Computed values

compound  space group  case  theory  remark  result
Ir₆Pt  C2/m  -  HSE06  -  DOS near EF (about ±0.2 eV) 0.678 states/eV per atom; Voigt–Reuss–Hill shear modulus 227.7 GPa; Hill Young's modulus EH 569.1 GPa; VRH Poisson's ratio 0.250; vL (polycrystal) 5.492 km/s; shear sound speed (polycrystalline) 3.172 km/s
RhMoO5  Amm2  at 2 GPa  LAK  -  DOS near EF (about ±0.2 eV) 0.302 states/eV per atom
Mn₃Pb  P6₃/mmc  2 GPa  PBEsol+SOC  -  DOS near EF (about ±0.2 eV) 1.031 states/eV per atom; max. atomic spin moment ms 3.437 μ_B; max. abs. orbital moment on a single atom 0.019 μ_B
Nb₂InO₆  C2/m  -  OFR2  -  DOS near EF (about ±0.2 eV) 0.317 states/eV per atom
ZrPd  P4/nmm  constrained to the NbPd lattice  rev-vdW-DF2  -  DOS near EF (about ±0.2 eV) 0.781 states/eV per atom
Zr₆PtSe₂  P6̄2m  -  LDA  -  DOS near EF (about ±0.2 eV) 0.534 states/eV per atom
Y8Pd  P-62m  -2.4% biaxial strain in the (0001) plane, other dimensions held  r2SCAN  -  DOS near EF (about ±0.2 eV) 1.158 states/eV per atom; E(ε) − E(0) 11.30 meV per atom; mean in-plane normal stress in the tension-positive convention -2.718 GPa
Ta₂Ru₄CoNi  P4/mmm  -  mBEEF  -  DOS near EF (about ±0.2 eV) 0.889 states/eV per atom
SrFe2HfO6  P-6m2  -  rMS-RPBEl  -  DOS near EF (about ±0.2 eV) 0.425 states/eV per atom; spin polarization near EF -79.31 %; max. atomic spin moment ms 4.038 μ_B
Ti2CoNi2Si4  P-3m1  -  MVS  -  DOS near EF (about ±0.2 eV) 0.630 states/eV per atom
AgCu2Al3  P-3m1  -  PBEsol  -  DOS near EF (about ±0.2 eV) 0.334 states/eV per atom
AlSn  P-6m2  -  HSE06  -  DOS near EF (about ±0.2 eV) 0.448 states/eV per atom
Zr₃GaN  Cmcm  uniaxial [001] strain of +2%  OFR2  -  DOS near EF (about ±0.2 eV) 0.566 states/eV per atom
TiMoSe₄  Cmm2  constrained to the WMoSe₄ lattice  vdW-DF-cx  -  DOS near EF (about ±0.2 eV) 0.604 states/eV per atom
Sc₄TiAsTe₂  P2/m  -  HSE06  not the ground state  DOS near EF (about ±0.2 eV) 0.346 states/eV per atom; spin polarization near EF -12.74 %; Voigt–Reuss–Hill shear modulus 27.06 GPa; Hill Young's modulus EH 70.47 GPa; max. atomic spin moment ms 1.877 μ_B; VRH Poisson's ratio 0.302
Pd₄Ag₃Al  I4/mmm  constrained to the Pd₄Zn₃Al lattice  r2SCAN+SOC  -  DOS near EF (about ±0.2 eV) 0.226 states/eV per atom